DFT results

La₂AgAuSi₂ (C2/m, No. 12) was studied in DFT-PBEsol, where its E_form equals -0.73 eV atom⁻¹.

Within r2SCAN+rVV10, a (110)-oriented surface of Co₂NiGa₃ (P4/mmm, No. 123) (5.9 Å thick) is found to have a DOS within ~0.2 eV of EF of 0.806 states/eV per atom.

A neutral Mn-on-Ge antisite in Ba3MnGe2O8 (P-3m1) (28-atom cell, from the pure elements) was studied in DFT-HSE06 (remark: doubtful: it includes the strain energy of another functional's geometry), where its ΔEf equals 1.95 eV.

Within DFT-r2SCAN, Sc4PSeS2 (Imma) is found to have an a of 7.495 Å, a unit cell dimension b of 10.64 Å, a c-axis lattice parameter of 7.543 Å, a density of 3.908 g/cm^3, a ⟨dNN⟩ of 2.620 Å and a Se–neighbour distance averaged over the 6 closest atoms of 2.660 Å.